First-principles data

| Formula | Symmetry | Theory | Volume [Å³/atom] |
|---|---|---|---|
| AlSrSbO₄ | P-1 | r2SCAN | 14.9 |
| Sc₂CaSi₂ | Pnma | r2SCAN | 22.9 |
| In7Si | P21/m | r2SCAN | 26.3 |
| Rb2CuS2 | Immm | r2SCANh | 26.1 |
| Be₂VMg | P2/m | r2SCAN | 13.1 |
| Ga₂N | R-3m | r2SCAN | 14.2 |
| Bi₂Ag₄Mg | C2/c | r2SCAN+rVV10 | 22.3 |
| LaMnHfO5 | P1 | r2SCAN+U | 13.2 |